According to LDA on r²SCAN+rVV10 geometries, P_N substitutional defect at the 180° DW on (10-10) in wz-AlN (zigzag inversion domain boundary (IDB*), charge state q = 0, one defect per 185 Å² of wall, planar wall motion) (remark: not checked against measurements) has an energy barrier for the domain wall to step through the defect in the easier direction of 5.630 eV, a barrier to the wall stepping through the defect in the less favorable direction of 5.731 eV, an overall activation energy for the domain wall to cross the defect, easier direction of 5.827 eV, an overall barrier to wall passage through the defect, higher-barrier direction of 5.841 eV and an activation energy for motion of an equal area of pristine domain wall of 5.791 eV.

According to r²SCAN+rVV10//rev-vdW-DF2, adsorbed CH3CHOH on Me-amd-precovered (2.5 nm⁻²) Rh(111) (1.57 nm² cell, Me-amd: N,N'-dimethylacetamidinate) (remark: the same calculation in rev-vdW-DF2 missed its lab check on clean surfaces; the slab's lower magnetic state isn't used; the clean surface's cell may differ in width) has a change in E_ads with respect to the pristine surface (positive = less strongly bound) of 0.03 eV.

At the DFT-HSE06 level, an Y_Sn center in rutile SnO2 (charge 0, spin 1/2, about Cs symmetry, nucleus: Sn with 6 O at 2.06 to 2.08 Å, 3.63 Å from the atom with the most spin) (remark: the isotropic part lacks core polarization) shows a smallest-magnitude ¹¹⁹Sn A-tensor principal component of 12.3 MHz, a principal ¹¹⁹Sn hyperfine coupling constant of intermediate magnitude of 13.6 MHz and a largest-magnitude ¹¹⁹Sn A-tensor principal component of 13.9 MHz.

At the DFT-r2SCAN level, an O atom (neighbours Ga at 1.85 Å (which has 4 O), Zn at 2.01 Å (3 O), Zn at 2.07 Å (5 O), Ga at 2.13 Å (5 O); 2.76 Å from the defect) at an O vacancy (charge 0; the missing O was bonded to 1 Ga and 3 Zn; nearest metals Zn at 1.7 Å, Zn at 1.7 Å, Zn at 1.9 Å, Ga at 2.1 Å and Ga at 3.3 Å) in amorphous In-Ga-Zn oxide (In:Ga:Zn = 1:3:6) (remark: such values missed their lab check; a learned potential made the glass) shows a nuclear quadrupole coupling constant C_Q of ¹⁷O of -2.84 MHz and an asymmetry ηQ of the quadrupole coupling tensor of 0.40.

At the DFT-HSE06 level, a Zn_Al-Y_Al pair in α-Al2O3 (R-3c) (charge 0, spin 1/2, about C1 symmetry, nucleus: O with 2 Al at 1.83 to 1.90 Å, 1 Zn at 2.05 Å and 1 Y at 2.10 Å, 2.3 Å from the atom with the most spin) shows a ¹⁷O A_iso of -42.8 MHz, an electron–nuclear dipolar coupling constant T for ¹⁷O (A∥ = A_iso + 2T) of -30.1 MHz, a ¹⁷O CQ of 3.48 MHz, an asymmetry of the EFG tensor of 0.73, a ∫(ρ↑ − ρ↓) dV over the atom's Voronoi cell of 0.176 electrons and a site-projected net spin of s character (PAW sphere) of 0.007 electrons.

At the LAK on r²SCAN geometries level, an O atom (bonded to 2 In and 2 Zn at 1.93 to 2.55 Å) in amorphous In-Zn oxide (In:Zn = 1:3) (defect-free, quenched sample 7) (remark: such values missed their lab check; a learned potential made the glass) shows a nuclear quadrupole coupling constant C_Q of ¹⁷O of -2.27 MHz.

At the PW6B95-D3(BJ)//ωB97X-D3(BJ) level, the gas-phase ligand exchange GeH3Cl + BH3 → GeH4 + BH2Cl (remark: not checked against measurements) shows a ΔH of reaction at 298 K of -35.2 kJ mol⁻¹.

At the rev-vdW-DF2//r²SCAN+rVV10 level, the reaction Ti* + 4 F* + 2 SiH4(g) → Ti vacancy + TiH2F2(g) + 2 SiH3F(g) at a top Ti atom (originally bonded to 4 O and 2 F) on fluorinated anatase TiO2(101) with an F coverage of 10.3 nm⁻² (A = 1.16 nm² per surface cell) (remark: r2SCAN+rVV10 missed its lab check on which materials etch) shows an overall reaction energy per atom removed of 4.90 eV.

According to PBEsol on r²SCAN+rVV10 geometries, rutile-phase TiO2 containing 1 Y in place of Ti and 1 Cl in place of O per 16 formula units (lowest-energy configuration found, relaxed to zero stress, space group Cm, parent rutile axes with a ≤ b) (remark: not checked against measurements; the rutile cell can't hold a distortion that may lower it) has an average BEC of O along a of -2.81 e, an average O Born charge Z* parallel to b of -2.81 e, a site-averaged BEC of O along c of -3.52 e, an average BEC of Cl along a of -1.30 e, an average Cl Born charge Z* parallel to b of -1.30 e and a site-averaged BEC of Cl along c of -1.58 e.

According to LAK on r²SCAN geometries, CdTe (F-43m) at a substitutional Cu doping level of 4.5×10²⁰ cm⁻³ (Cd-site dopant fraction x = 3.12%) (ordered neutral dopants, r2SCAN+rVV10 lattice parameters of the pristine host, spin-orbit coupling neglected) (remark: not checked against measurements; the mass is rough, as the band is strongly mixed) has a Fermi-surface band velocity as a fraction of the undoped band's, corrected for folding by the dopant superlattice of 0.90.

At the r²SCAN on HSE06 geometries level, an Ag_i center in beta-Si3N4 (charge 0, spin 1/2, about C3h symmetry, nucleus: Ag with 9 N at 2.53 to 2.86 Å and 3 Si at 2.71 Å, part of the defect and with the most spin) shows a ∫(ρ↑ − ρ↓) dV over the atom's Voronoi cell of 0.414 electrons.

According to DFT-HSE06, a Hg_Mg center in MgO (Fm-3m) (charge -1, spin 1/2, about Oh symmetry, nucleus: Mg with 6 O at 2.08 to 2.10 Å, 5.95 Å from the atom with the most spin, mean of 12 alike) (remark: the isotropic part lacks core polarization) has a ²⁵Mg Fermi contact term a_iso of -0.83 MHz and an anisotropic ²⁵Mg hyperfine coupling constant b (A∥ = a + 2b) of -0.02 MHz.

At the r²SCAN + transition-state theory with a kT/h prefactor level, an As dangling-bond defect (two As–Ga back bonds, one As–Al) in the interfacial region of Al2O3 on As-terminated GaAs(001) (1.0 Å into the GaAs from interface 2, the lower As-terminated (001) face of GaAs against Al2O3, total charge 0, reaction: As• + NH3 → As-NH2 + H) (remark: one path at one site in one model; the released atom ends up bonded, not free; not checked against measurements) shows a common logarithm of the forward rate coefficient in s⁻¹, with zero-point correction, at 125 °C of -2.2, a common logarithm of the forward rate coefficient in s⁻¹, with zero-point correction, at 400 °C of 4.2, a log10 of the ZPE-corrected reverse rate constant in s⁻¹ at 125 °C of -5.1 and a log10 of the ZPE-corrected reverse rate constant in s⁻¹ at 400 °C of 2.5.

At the DFT-r2SCAN level, interstitial N in bixbyite In2O3 (Ia-3) (net spin 1 μB at charge +2 and 2 μB at charge +1) (remark: from an extrapolated curve; such values missed their lab check) shows an energy released on relaxing charge state +2 from the equilibrium geometry of charge state +1 to its own of 2.37 eV and an energy released on relaxing charge state +1 from the equilibrium geometry of charge state +2 to its own of 3.29 eV.

According to DFT-HSE06, Al on Hf's site next to Ga on Hf's site in HfZrO4 (Pc) (polar orthorhombic phase, Hf and Zr in alternate (001) planes, charge -1, spin 1/2, about C1 symmetry, nucleus: Zr with 7 O at 2.05 to 2.34 Å, 3.5 Å from the atom with the most spin) (remark: this charge is never the stable one) has a quadrupole interaction constant eQV_zz/h for zirconium-91 of -26.0 MHz, an asymmetry of the EFG tensor of 0.75, a ∫(ρ↑ − ρ↓) dV over the atom's Voronoi cell of -0.001 electrons, a site-projected net spin of s character (PAW sphere) of -0.001 electrons and a d-orbital spin population in the atom's PAW sphere of -0.001 electrons.

At the PBEsol ΔSCF on r²SCAN+rVV10 geometries level, a Ga atom (in C4H10Ga; bonded to 2 C, and to 2 O of the surface) of the adsorbed product of the step O-H* + GaEt3 → O-GaEt2* + C2H6 on hydroxylated monoclinic HfO2(-111) surface (2.3 terminal OH/nm², 2.3 bridging OH/nm²) (surface coverage 0.76 nm⁻²) (remark: not checked against measurements; the product may have lower forms) shows a gallium 2p3/2 core-level binding-energy shift relative to gas-phase TEG Ga bonded to 3 C of -1.03 eV.